DFT results

rhombohedral Ga4C3 (R-3m)
functional: r²SCAN+D3(BJ)-ATM
energy of formation: 0.41 eV/atom

In4SnPb3 (C222)
functional: hybrid DFT (HSE06)
energy of formation: 0.03 eV/atom